Simulation summary

Calculations on N at the Se position (N$_{Se}$) in orthorhombic MgHg$_{2}$Se$_{3}$ (space group Imm2, No. 44) (site 2b at 0 0.5 0.27, in the growth that favours it most) with r²SCAN+rVV10 with HSE06 band edges (remark: further charges may be stable) yield a defect formation energy at the valence band maximum (q = +3) of 3.55 eV, a defect formation energy at the valence band maximum (q = +2) of 3.56 eV, a defect formation energy at the valence band maximum (q = +1) of 3.70 eV and a defect formation energy at the valence band maximum (q = -1) of 3.86 eV.